Simulation summary

Task: estimate the HSE06-D3(BJ) on r²SCAN+rVV10 geometries result for an isolated O2 molecule on unsupported graphene with a V_6 pore (one hexagon removed) lined by 6 O atoms in place of C (in its physisorption well on the way in).
Answer: net spin magnetic moment μ_s 2 Bohr magnetons